HSE06 hybrid DFT gives SrTaF7 [P21/m, #11] a calculated band gap of 7.97 eV.

GGA-PBEsol predicts that BaCa3Ru4O12 [Pm, #6] has a mean distance from Ca to its 8 nearest neighbours of 2.493 Å and a mean distance from Ba to its 8 nearest neighbours of 2.665 Å.